{"formula": "intermetallic Mg2RuGa3", "sg": "#166", "case": "(0001) in-plane biaxial strain of -2%", "xc": "PBEsol", "remark": "without LO-TO splitting", "highest-frequency Γ mode without LO–TO splitting [1/cm]": 333}
{"formula": "InGaBAlP4", "sg": "Pm", "case": "-1.2% uniaxial strain along [001]", "xc": "LDA", "strain energy per atom [meV/atom]": 1.293, "uniaxial stress σ (positive in tension) [GPa]": -1.839}
{"formula": "B4NPAs2", "sg": "#6", "xc": "MACE-MPA-0 (machine-learned potential)", "remark": "doubtful: the cell is unstable against strain in DFT", "Hill-averaged shear modulus G_H [GPa]": 86.21, "polycrystalline Young's modulus (Hill) [GPa]": 221.5, "VRH Poisson's ratio": 0.284, "Vickers hardness (empirical model) [GPa]": 13.02, "polycrystalline longitudinal sound velocity [km/s]": 8.176, "v_t (polycrystal) [km/s]": 4.488}
{"formula": "ordered Ba0.25Sr0.75Mg", "sg": "#229", "xc": "PET-OMAD-S (machine-learned potential)", "Hill-averaged shear modulus G_H [GPa]": 11.04, "polycrystalline Young's modulus (Hill) [GPa]": 27.70, "ω_max(Γ) of the simulation cell [1/cm]": 169.5, "enthalpy of mixing ΔH_mix from the Pmma end members BaMg and SrMg [meV/atom]": 5.336, "VRH Poisson's ratio": 0.255, "polycrystalline longitudinal sound velocity [km/s]": 3.424}